{"formula": "hexagonal Hf4C3S", "sg": "#194", "case": "neutral carbon vacancy defect (site 1 of 2), 48-atom simulation cell", "xc": "r2SCAN", "mean outward shift of the defect site's first shell of neighbours [Å]": 0.125, "largest shift of a host atom [Å]": 0.126}
{"formula": "trigonal Ga2AlNAs2", "sg": "#156", "xc": "PBEsol", "bulk modulus [GPa]": 83}
{"formula": "Sr6Hg4SnGe3", "sg": "C2", "xc": "PBEsol", "mean distance from Sn to its 2 nearest neighbours [Å]": 2.812, "mean distance from Ge to its 2 nearest neighbours [Å]": 2.673}
{"formula": "trigonal HgSnSe (11-20) surface", "sg": "#156", "case": "6.2 Å thick film", "xc": "HSE06", "calculated band gap [eV]": 1.78}
{"formula": "rhombohedral NiRhF6 (10-10) surface", "sg": "#148", "case": "5.7 Å thick film", "xc": "r2SCAN", "ionization potential [eV]": 8.25}
{"formula": "GaAl7Sb8", "sg": "Cm", "xc": "HSE06", "calculated widest gap near the Fermi level [eV]": 1.642, "calculated gap between filled and empty levels [eV]": 1.642}
{"formula": "Mn2ReCdGe2", "sg": "Cccm", "xc": "HISS", "calculated band gap [eV]": 0.00}
{"formula": "monoclinic Be2Zn4TeSe5", "sg": "#8", "xc": "PBE0+SOC", "energy of mixing from BeZn2Te3 and BeZn2Se3 in the P3m1 structure [meV/atom]": 32.65}
{"formula": "Cs2Mo3As3", "sg": "P-6m2", "xc": "PBEsol+DMFT", "largest lasting moment of a d shell in the paramagnet [μB]": 0.136, "largest instantaneous moment of a d shell [μB]": 1.773}
{"formula": "orthorhombic Y3Au2Zn3", "sg": "#63", "xc": "HSE06", "density of states within about 0.4 eV of the Fermi level [states/eV per atom]": 0.607}
{"formula": "tetragonal CoPdNi2 (110) surface", "sg": "#123", "case": "7.3 Å thick film", "xc": "vdW-DF2", "work function [eV]": 5.28}
{"formula": "monoclinic Mn2Ni4Zn3 (100) surface", "sg": "#12", "case": "11.2 Å thick film", "xc": "HSE06", "remark": "doubtful: it includes the strain energy of another functional's geometry", "surface energy [J/m²]": 1.50}
{"formula": "monoclinic Zr2Ta2MoC5", "sg": "#12", "case": "neutral zirconium vacancy defect, 30-atom supercell, referenced to the pure elements", "xc": "HSE06", "remark": "doubtful: it includes the strain energy of another functional's geometry", "defect formation energy [eV]": 6.23}
{"formula": "monoclinic GaSiGe2C3N", "sg": "#6", "xc": "HSE06+BSE", "refractive index at 589 nm with excitons": 2.768}
{"formula": "monoclinic Y3Zn9Al2", "sg": "#12", "case": "neutral yttrium-on-aluminum antisite, 28-atom simulation cell", "xc": "PBEsol", "density of states within about 0.4 eV of the Fermi level [states/eV per atom]": 0.476}
{"formula": "monoclinic SrAsP2", "sg": "#8", "xc": "r2SCAN", "volume [Å³ per atom]": 23.4}
{"formula": "juangodoyite Na2CuC2O6", "case": "silver replacing sodium, 1 of 8 replaced", "xc": "HSE06", "calculated gap between filled and empty levels [eV]": 3.489, "net spin moment of the cell [μB]": 4, "largest spin moment on one atom [μB]": 0.719}
{"formula": "tetragonal Ga5As4Sb (100) surface", "sg": "#82", "case": "9.1 Å thick film", "xc": "sX-LDA", "calculated smallest direct gap [eV]": 1.288}
{"formula": "monoclinic CsGaSe2", "sg": "#15", "xc": "vdW-DF3-opt2", "mean electron mass [electron masses]": 0.26}
{"formula": "orthorhombic Rh3Co2Ru2Ti", "sg": "#25", "xc": "MS0", "remark": "doubtful: it includes the strain energy of another functional's geometry", "energy of mixing from Rh3Co4Ti and Rh3Ru4Ti in the Pmm2 structure [meV/atom]": 17.91}
{"formula": "AgCu3Al2", "sg": "P3m1", "case": "(11-20) surface, 6.9 Å film", "xc": "HSE06", "remark": "doubtful", "density of states within about 0.2 eV of the Fermi level [states/eV per atom]": 0.279}
{"formula": "tetragonal FeRh4ZnIn2", "sg": "#123", "xc": "PBEsol", "density of states within about 0.4 eV of the Fermi level [states/eV per atom]": 0.455, "spin polarisation near the Fermi level [%]": -40.32, "largest spin moment on one atom [μB]": 3.284}
{"formula": "monoclinic Rb2K2HClBr2", "sg": "#10", "xc": "PET-OMat-S (machine-learned potential)", "volume [Å³ per atom]": 36.2}
{"formula": "Rh4PdAl5", "sg": "P4/mmm", "case": "neutral Rh vacancy (site 1 of 2), 40-atom cell, from the pure elements", "xc": "PET-OMat-S (machine-learned potential)", "defect formation energy [eV]": 2.18}
{"formula": "orthorhombic Fe4Co3PtNi2 (010) surface", "sg": "#38", "case": "7.2 Å thick film", "xc": "HISS", "net moment [μB per atom]": 2.05}
{"formula": "monoclinic Li2RaGeTe3Se", "sg": "#8", "xc": "MS0", "mean electron mass [electron masses]": 0.37}
{"formula": "TaPt4Zn3", "sg": "P4/mmm", "case": "Ga substituting for Zn (site 2 of 2), 16.7% Ga", "xc": "r2SCAN", "remark": "doubtful: the k-mesh, or the interpolation on it, may be too coarse", "lattice constant a [Å]": 2.843, "lattice constant c [Å]": 14.59}
{"formula": "MoIr", "sg": "Pmma", "xc": "MACE-MPA-0 (machine-learned potential)", "volume [Å³ per atom]": 15.0}
{"formula": "hexagonal Ru4Rh3 (0001) surface", "sg": "#176", "case": "10.7 Å thick film", "xc": "HSE12", "calculated band gap [eV]": 0.00}
{"formula": "monoclinic Ba2ZnBi2", "sg": "#15", "case": "antimony replacing zinc, 1 of 6 replaced", "xc": "PBEsol", "net spin moment of the cell [μB]": 0.958, "largest spin moment on one atom [μB]": 0.121}
{"formula": "orthorhombic Mg3MoN4", "sg": "#31", "xc": "TASK", "calculated widest gap near the Fermi level [eV]": 3.883, "calculated gap between filled and empty levels [eV]": 3.883}
{"formula": "L12 Pd3Sn", "sg": "#221", "case": "iridium replacing palladium, 1 of 24 replaced", "xc": "LDA", "remark": "doubtful: it includes the strain energy of another functional's geometry", "substitution energy [eV]": 1.12}